Simulation summary

We ran DFT (LDA) on PdPt₃GeSi₃ in #6 (remark: doubtful: it includes the strain energy of another functional's geometry) and found that its formation energy is -0.65 eV/atom.
We ran DFT-r2SCAN on a 2D sheet of PdPtSe₂Te₂ (remark: doubtful) and found that its electron affinity is 3.76 eV.